Simulation summary

[G0W0@ωB97X-D3(BJ)//ωB97X-D3(BJ)] gaseous AlCl(NEt2), name: chloro(diethylamido)aluminium (remark: not checked against measurements): binding energy of occupied level 13, counted from the highest, with levels of like energy grouped = 15.9 eV, binding energy of occupied level 14, counted from the highest, with levels of like energy grouped = 16.1 eV, binding energy of occupied level 15, counted from the highest, with levels of like energy grouped = 19.4 eV, binding energy of occupied level 16, counted from the highest, with levels of like energy grouped = 20.7 eV, binding energy of occupied level 17, counted from the highest, with levels of like energy grouped = 23.0 eV, binding energy of occupied level 18, counted from the highest, with levels of like energy grouped = 24.5 eV
[G0W0@ωB97X-D3(BJ)//ωB97X-D3(BJ)] gaseous PtI4, name: platinum tetraiodide (remark: not checked against measurements): binding energy of occupied level 13, counted from the highest, with levels of like energy grouped = 11.9 eV, binding energy of occupied level 14, counted from the highest, with levels of like energy grouped = 13.1 eV, binding energy of occupied level 15, counted from the highest, with levels of like energy grouped = 13.2 eV, binding energy of occupied level 16, counted from the highest, with levels of like energy grouped = 13.2 eV, binding energy of occupied level 17, counted from the highest, with levels of like energy grouped = 13.5 eV, binding energy of occupied level 18, counted from the highest, with levels of like energy grouped = 13.6 eV
[G0W0@ωB97X-D3(BJ)//ωB97X-D3(BJ)] gaseous Sn(NMe2), name: (dimethylamido)tin (remark: not checked against measurements): binding energy of occupied level 13, counted from the highest, with levels of like energy grouped = 22.8 eV, binding energy of occupied level 14, counted from the highest, with levels of like energy grouped = 27.3 eV
[G0W0@ωB97X-D3(BJ)//ωB97X-D3(BJ)] gaseous RuCl2(NH2), name: amidodichlororuthenium (remark: not checked against measurements): binding energy of occupied level 13, counted from the highest, with levels of like energy grouped = 15.7 eV, binding energy of occupied level 14, counted from the highest, with levels of like energy grouped = 18.2 eV, binding energy of occupied level 15, counted from the highest, with levels of like energy grouped = 24.3 eV, binding energy of occupied level 16, counted from the highest, with levels of like energy grouped = 27.7 eV
[G0W0@ωB97X-D3(BJ)//ωB97X-D3(BJ)] gaseous Ru(NMe2)3, name: tris(dimethylamido)ruthenium (remark: not checked against measurements): binding energy of occupied level 13, counted from the highest, with levels of like energy grouped = 15.4 eV, binding energy of occupied level 14, counted from the highest, with levels of like energy grouped = 19.6 eV, binding energy of occupied level 15, counted from the highest, with levels of like energy grouped = 22.5 eV, binding energy of occupied level 16, counted from the highest, with levels of like energy grouped = 26.8 eV
[G0W0@ωB97X-D3(BJ)//ωB97X-D3(BJ)] gaseous RhCp(NCMe), name: (acetonitrile)(cyclopentadienyl)rhodium (remark: not checked against measurements): binding energy of occupied level 13, counted from the highest, with levels of like energy grouped = 14.9 eV, binding energy of occupied level 14, counted from the highest, with levels of like energy grouped = 14.9 eV, binding energy of occupied level 15, counted from the highest, with levels of like energy grouped = 16.5 eV, binding energy of occupied level 16, counted from the highest, with levels of like energy grouped = 18.0 eV, binding energy of occupied level 17, counted from the highest, with levels of like energy grouped = 18.4 eV, binding energy of occupied level 18, counted from the highest, with levels of like energy grouped = 23.0 eV
[G0W0@ωB97X-D3(BJ)//ωB97X-D3(BJ)] gaseous Ti(vinyl)(NMe2)3, name: tris(dimethylamido)(vinyl)titanium (remark: not checked against measurements): binding energy of occupied level 13, counted from the highest, with levels of like energy grouped = 15.9 eV, binding energy of occupied level 14, counted from the highest, with levels of like energy grouped = 17.7 eV, binding energy of occupied level 15, counted from the highest, with levels of like energy grouped = 19.7 eV, binding energy of occupied level 16, counted from the highest, with levels of like energy grouped = 22.8 eV, binding energy of occupied level 17, counted from the highest, with levels of like energy grouped = 27.0 eV
[G0W0@ωB97X-D3(BJ)//ωB97X-D3(BJ)] gaseous TiCl3(OtBu), name: (tert-butoxo)trichlorotitanium (remark: not checked against measurements): binding energy of occupied level 13, counted from the highest, with levels of like energy grouped = 16.8 eV, binding energy of occupied level 14, counted from the highest, with levels of like energy grouped = 19.3 eV, binding energy of occupied level 15, counted from the highest, with levels of like energy grouped = 23.2 eV, binding energy of occupied level 16, counted from the highest, with levels of like energy grouped = 24.2 eV, binding energy of occupied level 17, counted from the highest, with levels of like energy grouped = 24.9 eV, binding energy of occupied level 18, counted from the highest, with levels of like energy grouped = 25.4 eV
[G0W0@ωB97X-D3(BJ)//ωB97X-D3(BJ)] gaseous HfCl(NMe2)3, name: chlorotris(dimethylamido)hafnium (remark: not checked against measurements): binding energy of occupied level 13, counted from the highest, with levels of like energy grouped = 23.3 eV, binding energy of occupied level 14, counted from the highest, with levels of like energy grouped = 27.1 eV
[G0W0@ωB97X-D3(BJ)//ωB97X-D3(BJ)] gaseous TaF4(NH2), name: amidotetrafluorotantalum (remark: not checked against measurements): binding energy of occupied level 13, counted from the highest, with levels of like energy grouped = 27.5 eV, binding energy of occupied level 14, counted from the highest, with levels of like energy grouped = 36.2 eV, binding energy of occupied level 15, counted from the highest, with levels of like energy grouped = 36.9 eV
[G0W0@ωB97X-D3(BJ)//ωB97X-D3(BJ)] gaseous NiI2, name: nickel diiodide (remark: not checked against measurements): binding energy of occupied level 13, counted from the highest, with levels of like energy grouped = 21.2 eV, binding energy of occupied level 14, counted from the highest, with levels of like energy grouped = 21.4 eV
[G0W0@ωB97X-D3(BJ)//ωB97X-D3(BJ)] gaseous CrOF, name: fluorooxochromium (remark: not checked against measurements): binding energy of occupied level 13, counted from the highest, with levels of like energy grouped = 28.2 eV, binding energy of occupied level 14, counted from the highest, with levels of like energy grouped = 29.0 eV, binding energy of occupied level 15, counted from the highest, with levels of like energy grouped = 35.5 eV
[G0W0@ωB97X-D3(BJ)//ωB97X-D3(BJ)] gaseous Ru(C6H6), name: (benzene)ruthenium (remark: not checked against measurements): binding energy of occupied level 13, counted from the highest, with levels of like energy grouped = 17.4 eV, binding energy of occupied level 14, counted from the highest, with levels of like energy grouped = 19.6 eV, binding energy of occupied level 15, counted from the highest, with levels of like energy grouped = 23.6 eV, binding energy of occupied level 16, counted from the highest, with levels of like energy grouped = 26.3 eV
[G0W0@ωB97X-D3(BJ)//ωB97X-D3(BJ)] gaseous Cu(acac)(NMe3), name: (acetylacetonato)(trimethylamine)copper (remark: not checked against measurements): binding energy of occupied level 13, counted from the highest, with levels of like energy grouped = 13.5 eV, binding energy of occupied level 14, counted from the highest, with levels of like energy grouped = 13.8 eV, binding energy of occupied level 15, counted from the highest, with levels of like energy grouped = 13.9 eV, binding energy of occupied level 16, counted from the highest, with levels of like energy grouped = 14.5 eV, binding energy of occupied level 17, counted from the highest, with levels of like energy grouped = 14.7 eV, binding energy of occupied level 18, counted from the highest, with levels of like energy grouped = 15.3 eV
[G0W0@ωB97X-D3(BJ)//ωB97X-D3(BJ)] gaseous W(CO)4(NMe3), name: tetracarbonyl(trimethylamine)tungsten (remark: not checked against measurements): binding energy of occupied level 13, counted from the highest, with levels of like energy grouped = 15.2 eV, binding energy of occupied level 14, counted from the highest, with levels of like energy grouped = 15.4 eV, binding energy of occupied level 15, counted from the highest, with levels of like energy grouped = 15.5 eV, binding energy of occupied level 16, counted from the highest, with levels of like energy grouped = 17.3 eV, binding energy of occupied level 17, counted from the highest, with levels of like energy grouped = 17.4 eV, binding energy of occupied level 18, counted from the highest, with levels of like energy grouped = 17.5 eV
[G0W0@ωB97X-D3(BJ)//ωB97X-D3(BJ)] gaseous MoOCl(OEt), name: chloro(ethoxo)oxomolybdenum (remark: not checked against measurements): binding energy of occupied level 13, counted from the highest, with levels of like energy grouped = 15.5 eV, binding energy of occupied level 14, counted from the highest, with levels of like energy grouped = 16.7 eV, binding energy of occupied level 15, counted from the highest, with levels of like energy grouped = 16.8 eV, binding energy of occupied level 16, counted from the highest, with levels of like energy grouped = 21.1 eV, binding energy of occupied level 17, counted from the highest, with levels of like energy grouped = 24.1 eV, binding energy of occupied level 18, counted from the highest, with levels of like energy grouped = 24.6 eV
[G0W0@ωB97X-D3(BJ)//ωB97X-D3(BJ)] gaseous AlMe(Me-amd), name: (N,N'-dimethylacetamidinato)(methyl)aluminium (remark: not checked against measurements): binding energy of occupied level 13, counted from the highest, with levels of like energy grouped = 16.0 eV, binding energy of occupied level 14, counted from the highest, with levels of like energy grouped = 16.6 eV, binding energy of occupied level 15, counted from the highest, with levels of like energy grouped = 16.8 eV, binding energy of occupied level 16, counted from the highest, with levels of like energy grouped = 17.7 eV, binding energy of occupied level 17, counted from the highest, with levels of like energy grouped = 21.1 eV, binding energy of occupied level 18, counted from the highest, with levels of like energy grouped = 21.5 eV
[G0W0@ωB97X-D3(BJ)//ωB97X-D3(BJ)] gaseous CoOF2, name: difluorooxocobalt (remark: not checked against measurements): binding energy of occupied level 13, counted from the highest, with levels of like energy grouped = 16.5 eV, binding energy of occupied level 14, counted from the highest, with levels of like energy grouped = 16.9 eV, binding energy of occupied level 15, counted from the highest, with levels of like energy grouped = 17.2 eV, binding energy of occupied level 16, counted from the highest, with levels of like energy grouped = 17.3 eV, binding energy of occupied level 17, counted from the highest, with levels of like energy grouped = 17.9 eV, binding energy of occupied level 18, counted from the highest, with levels of like energy grouped = 18.4 eV
[G0W0@ωB97X-D3(BJ)//ωB97X-D3(BJ)] gaseous Mo(NtBu)2H, name: bis(tert-butylimido)hydridomolybdenum (remark: not checked against measurements): binding energy of occupied level 13, counted from the highest, with levels of like energy grouped = 13.1 eV, binding energy of occupied level 14, counted from the highest, with levels of like energy grouped = 13.9 eV, binding energy of occupied level 15, counted from the highest, with levels of like energy grouped = 15.1 eV, binding energy of occupied level 16, counted from the highest, with levels of like energy grouped = 15.3 eV, binding energy of occupied level 17, counted from the highest, with levels of like energy grouped = 15.5 eV, binding energy of occupied level 18, counted from the highest, with levels of like energy grouped = 17.6 eV
[G0W0@ωB97X-D3(BJ)//ωB97X-D3(BJ)] gaseous TaCl5(NCMe), name: (acetonitrile)pentachlorotantalum (remark: not checked against measurements): binding energy of occupied level 13, counted from the highest, with levels of like energy grouped = 24.1 eV, binding energy of occupied level 14, counted from the highest, with levels of like energy grouped = 24.6 eV, binding energy of occupied level 15, counted from the highest, with levels of like energy grouped = 25.3 eV, binding energy of occupied level 16, counted from the highest, with levels of like energy grouped = 26.1 eV, binding energy of occupied level 17, counted from the highest, with levels of like energy grouped = 30.6 eV
[G0W0@ωB97X-D3(BJ)//ωB97X-D3(BJ)] gaseous Co(CO)2(NO)(N2), name: dicarbonyl(dinitrogen)(nitrosyl)cobalt (remark: not checked against measurements; spin-contaminated): binding energy of occupied level 13, counted from the highest, with levels of like energy grouped = 16.5 eV, binding energy of occupied level 14, counted from the highest, with levels of like energy grouped = 16.5 eV, binding energy of occupied level 15, counted from the highest, with levels of like energy grouped = 17.0 eV, binding energy of occupied level 16, counted from the highest, with levels of like energy grouped = 17.1 eV, binding energy of occupied level 17, counted from the highest, with levels of like energy grouped = 17.3 eV, binding energy of occupied level 18, counted from the highest, with levels of like energy grouped = 19.3 eV
[G0W0@ωB97X-D3(BJ)//ωB97X-D3(BJ)] gaseous MoBr5, name: molybdenum pentabromide (remark: not checked against measurements): binding energy of occupied level 13, counted from the highest, with levels of like energy grouped = 13.4 eV, binding energy of occupied level 14, counted from the highest, with levels of like energy grouped = 13.8 eV, binding energy of occupied level 15, counted from the highest, with levels of like energy grouped = 23.8 eV, binding energy of occupied level 16, counted from the highest, with levels of like energy grouped = 24.4 eV, binding energy of occupied level 17, counted from the highest, with levels of like energy grouped = 25.3 eV
[G0W0@ωB97X-D3(BJ)//ωB97X-D3(BJ)] gaseous S(OH)(OiPr), name: hydroxo(isopropoxo)sulfur: binding energy of occupied level 13, counted from the highest, with levels of like energy grouped = 17.9 eV, binding energy of occupied level 14, counted from the highest, with levels of like energy grouped = 19.8 eV
[G0W0@ωB97X-D3(BJ)//ωB97X-D3(BJ)] gaseous Ir(O2CH)3, name: tris(formato)iridium (remark: not checked against measurements): binding energy of occupied level 13, counted from the highest, with levels of like energy grouped = 20.8 eV, binding energy of occupied level 14, counted from the highest, with levels of like energy grouped = 21.2 eV, binding energy of occupied level 15, counted from the highest, with levels of like energy grouped = 31.1 eV, binding energy of occupied level 16, counted from the highest, with levels of like energy grouped = 34.3 eV